Calculated properties

Formula & System & Theory & Remark & Result \\
\hline
interstitial H near the interface of amorphous HfO2 on amorphous SiO2 & 0.4 Å into the amorphous SiO2 from interface 2, bonded to 1 O at charge +1, bonded to 1 Si at charge -1 & TASK & one site in one model; a metastable level in HSE06; the H stays a proton, with its electrons on the stack's own atoms; not converged with the cell's size; its depth differs with its charge; the same calculation in HSE06 missed its lab check & (0/-1) charge transition level above the a-HfO2 VBM 1.37 eV \\
oxygen vacancy near the a-HfO2/a-Al2O3 interface & at a depth of 4.2 Å in amorphous Al2O3 from interface 2, 3-fold coordinated by Al & TASK & one site in one model; a metastable level in HSE06; the same calculation in HSE06 missed its lab check & (+1/0) charge transition level above the a-HfO2 VBM 2.61 eV \\